Simulation summary

crystal  system  method  remark  result
reaction GeOI(g) → GeI(g) + O(g)  -  ωB97M-V//ωB97X-D3(BJ)  not checked against measurements  bond dissociation energy at 0 K 4.05 eV
Ge-H bond oxidation by H2O2 in water (SiGe cluster model Ge(SiH3)(OH)2-H)  oxidation in a single elementary step, 1 molar etchant, 3 more waters included explicitly  LC-ωPBE-D3(BJ)/SMD//B3LYP-D4  this method missed its lab check  Gibbs energy of the reactant complex relative to the separated reactants (25 °C) 22.1 kJ/mol; Gibbs energy of the transition state relative to the separated reactants (Ge-O forms, H-O forms, Ge-H breaks, O-O breaks and 4 H transfers, 25 °C) 188.4 kJ/mol; Gibbs energy of the product complex relative to the separated reactants (25 °C) -362.6 kJ/mol